Simulation summary

formula	system	functional	remark	QCC C_Q for Zn-67 [MHz]
a-InGaZnO4 at a low density of 4.75 g/cm³	Zn atom (bonded to 4 O; 3.47 Å from the defect) at an O vacancy holding two H (charge 0; as two H on metals; the missing O was bonded to 2 In, 1 Ga and 1 Zn; nearest metals Zn at 2.0 Å, Ga at 2.4 Å, In at 2.5 Å, In at 2.5 Å and Ga at 3.3 Å)	LAK on r²SCAN geometries	such values missed their lab check; a learned potential made the glass	-18.3